Computed values

r2SCAN+rVV10 predicts that La-doped wurtzite GaN with La on 41.7% of cation sites (zero stress, one Ga28La20N48 special quasirandom structure (SQS)) (remark: this method missed its lab check) has an ion-clamped dielectric constant perpendicular to c of 7.13 and a high-frequency dielectric constant parallel to the c axis of 7.03.

PBEsol gives wurtzite ZnO with Ca on 25% of the cation sites ((0001) film at -1% biaxial strain, one quasi-random Zn36Ca12O48 cell) (remark: the same calculation in r2SCAN+rVV10 missed its lab check) an ion-clamped dielectric constant perpendicular to c of 4.37 and a high-frequency dielectric constant parallel to the c axis of 4.44.

HSE06 gives wurtzite-structure AlN containing 25 at.% zinc and 12.5 at.% tantalum relative to total cations (zero stress, one Al30Zn12Ta6N48 special quasirandom structure (SQS)) (remark: the same calculation in r2SCAN+rVV10 missed its lab check) an ion-clamped dielectric constant perpendicular to c of 4.91 and a high-frequency dielectric constant parallel to the c axis of 5.22.

LDA predicts that Y-doped wurtzite AlN with Y on 8.33% of cation sites ((0001) film, +3% biaxial strain, one Al44Y4N48 SQS) (remark: the same calculation in r2SCAN+rVV10 missed its lab check) has an ion-clamped dielectric constant perpendicular to c of 4.84 and a high-frequency dielectric constant parallel to the c axis of 5.01.

HSE06 predicts that wurtzite AlN with Sc on 33.3% of the cation sites, with the dopants filling adjacent basal planes in turn (stress-free, Al32Sc16N48 cell) (remark: the same calculation in r2SCAN+rVV10 missed its lab check) has an ion-clamped dielectric constant perpendicular to c of 4.81 and a high-frequency dielectric constant parallel to the c axis of 4.83.

HSE06 gives wurtzite-type GaN with scandium on 25% of the cation sites, filling adjoining basal planes sequentially (Ga36Sc12N48 periodic cell, no epitaxial constraint, relaxed lattice) (remark: the same calculation in r2SCAN+rVV10 missed its lab check) an ion-clamped dielectric constant perpendicular to c of 5.41 and a high-frequency dielectric constant parallel to the c axis of 5.35.

r²SCAN predicts that wurtzite-structure GaN containing 4.17 at.% calcium and 4.17 at.% silicon relative to total cations (zero stress, one Ga44Ca2Si2N48 special quasirandom structure (SQS)) (remark: the same calculation in r2SCAN+rVV10 missed its lab check) has an ion-clamped dielectric constant perpendicular to c of 5.36 and a high-frequency dielectric constant parallel to the c axis of 5.51.

r²SCAN predicts that wurtzite-type Al0.75Sc0.25N containing Ti at 12.5% of cation sites and charge-balancing cation vacancies at 4.17% of cation sites (zero stress, one Al28Sc12Ti6N48 special quasirandom structure (SQS)) (remark: the same calculation in r2SCAN+rVV10 missed its lab check) has an ion-clamped dielectric constant perpendicular to c of 5.36 and a high-frequency dielectric constant parallel to the c axis of 5.74.

PBEsol predicts that Sb-doped wurtzite AlN with Sb on 25% of cation sites (zero stress, one Al36Sb12N48 special quasirandom structure (SQS)) (remark: the same calculation in r2SCAN+rVV10 missed its lab check) has an ion-clamped dielectric constant perpendicular to c of 7.98 and a high-frequency dielectric constant parallel to the c axis of 8.93.

r²SCAN gives Lu-doped wurtzite GaN with Lu on 16.7% of cation sites ((0001) film, 0% biaxial strain, one Ga40Lu8N48 SQS) (remark: the same calculation in r2SCAN+rVV10 missed its lab check) an ion-clamped dielectric constant perpendicular to c of 5.63 and a high-frequency dielectric constant parallel to the c axis of 5.77.

LDA predicts that Ga-doped wurtzite Al0.75Sc0.25N with Ga on 16.7% of cation sites ((0001) film, -2% biaxial strain, one Al28Sc12Ga8N48 SQS) (remark: the same calculation in r2SCAN+rVV10 missed its lab check) has an ion-clamped dielectric constant perpendicular to c of 5.31 and a high-frequency dielectric constant parallel to the c axis of 5.54.

PBEsol predicts that wurtzite AlN with Lu on 33.3% of the cation sites ((0001) film at -2% biaxial strain, one quasi-random Al32Lu16N48 cell) (remark: the same calculation in r2SCAN+rVV10 missed its lab check) has an ion-clamped dielectric constant perpendicular to c of 5.50 and a high-frequency dielectric constant parallel to the c axis of 5.67.

r²SCAN predicts that wurtzite-type Zn0.67Mg0.33O containing Hf at 4.17% of cation sites and charge-balancing cation vacancies at 4.17% of cation sites (zero stress, one Zn28Mg16Hf2O48 special quasirandom structure (SQS)) (remark: the same calculation in r2SCAN+rVV10 missed its lab check) has an ion-clamped dielectric constant perpendicular to c of 3.55 and a high-frequency dielectric constant parallel to the c axis of 3.65.

r²SCAN predicts that Lu-doped wurtzite Al0.75Sc0.25N with Lu on 8.33% of cation sites (zero stress, one Al32Sc12Lu4N48 special quasirandom structure (SQS)) (remark: the same calculation in r2SCAN+rVV10 missed its lab check) has an ion-clamped dielectric constant perpendicular to c of 4.97 and a high-frequency dielectric constant parallel to the c axis of 5.18.

r2SCAN+rVV10 predicts that Sc-doped wurtzite AlN with Sc on 50% of cation sites ((0001) film, 0% biaxial strain, one Al24Sc24N48 SQS) (remark: this method missed its lab check) has an ion-clamped dielectric constant perpendicular to c of 5.36 and a high-frequency dielectric constant parallel to the c axis of 5.72.

LDA predicts that wurtzite-structure AlN containing 16.7 at.% zinc and 16.7 at.% hafnium relative to total cations ((0001) film, -1% biaxial strain, one Al32Zn8Hf8N48 SQS) (remark: the same calculation in r2SCAN+rVV10 missed its lab check) has an ion-clamped dielectric constant perpendicular to c of 5.47 and a high-frequency dielectric constant parallel to the c axis of 5.73.

r2SCAN+rVV10 predicts that Sc-doped wurtzite GaN with Sc on 41.7% of cation sites ((0001) film, 0% biaxial strain, one Ga28Sc20N48 SQS) (remark: this method missed its lab check) has an ion-clamped dielectric constant perpendicular to c of 5.82 and a high-frequency dielectric constant parallel to the c axis of 6.01.

r²SCAN gives wurtzite GaN with Yb on 8.33% of the cation sites (stress-free, one quasi-random Ga44Yb4N48 cell) (remark: the same calculation in r2SCAN+rVV10 missed its lab check) an ion-clamped dielectric constant perpendicular to c of 5.52 and a high-frequency dielectric constant parallel to the c axis of 5.68.

LDA gives wurtzite AlN with Ca on 16.7% of the cation sites and Zr on 16.7% of the cation sites ((0001) film at -3% biaxial strain, one quasi-random Al32Ca8Zr8N48 cell) (remark: the same calculation in r2SCAN+rVV10 missed its lab check) an ion-clamped dielectric constant perpendicular to c of 5.59 and a high-frequency dielectric constant parallel to the c axis of 5.76.

r²SCAN predicts that wurtzite Al0.67Sc0.33N with Mg on 6.25% of the cation sites and compensating vacancies on 2.08% of the N sites (stress-free, one quasi-random Al29Sc16Mg3N47 cell) (remark: the same calculation in r2SCAN+rVV10 missed its lab check) has an ion-clamped dielectric constant perpendicular to c of 5.03 and a high-frequency dielectric constant parallel to the c axis of 5.31.

LDA predicts that wurtzite AlN with Hf on 6.25% of the cation sites and compensating vacancies on 2.08% of the cation sites (stress-free, one quasi-random Al44Hf3N48 cell) (remark: the same calculation in r2SCAN+rVV10 missed its lab check) has an ion-clamped dielectric constant perpendicular to c of 4.69 and a high-frequency dielectric constant parallel to the c axis of 4.93.

r²SCAN gives wurtzite-structure Al0.75Sc0.25N containing 2.08 at.% magnesium and 2.08 at.% hafnium relative to total cations (zero stress, one Al34Sc12HfMgN48 special quasirandom structure (SQS)) (remark: the same calculation in r2SCAN+rVV10 missed its lab check) an ion-clamped dielectric constant perpendicular to c of 4.83 and a high-frequency dielectric constant parallel to the c axis of 5.05.

PBEsol gives wurtzite-structure GaN containing 16.7 at.% calcium and 16.7 at.% titanium relative to total cations ((0001) film, -2% biaxial strain, one Ga32Ca8Ti8N48 SQS) (remark: the same calculation in r2SCAN+rVV10 missed its lab check) an ion-clamped dielectric constant perpendicular to c of 6.53 and a high-frequency dielectric constant parallel to the c axis of 6.79.

r²SCAN gives cation-deficient wurtzite GaN with 2.08% of cation sites vacant to compensate O on 6.25% of anion sites (Ga47N45O3 periodic cell, no epitaxial constraint, relaxed lattice) (remark: the same calculation in r2SCAN+rVV10 missed its lab check) an ion-clamped dielectric constant perpendicular to c of 5.24 and a high-frequency dielectric constant parallel to the c axis of 5.38.